When InBaO3 (No. 221) is calculated with DFT-PBEsol, the bulk modulus K is 114 GPa.